First-principles data

baddeleyite-type HfO2, tin–niobium complex (Sn(Hf)–Nb(Hf)), global-minimum configuration found for each charge state / HSE06 (remark: the supercell may bias an open shell's anisotropy; not checked against measurements) / slope of the defect formation energy versus biaxial strain in the (001) plane (tensile positive) for charge state 0: 70 meV/% / strain derivative of the defect formation energy under uniaxial tension along [100], charge state 0: 13 meV/%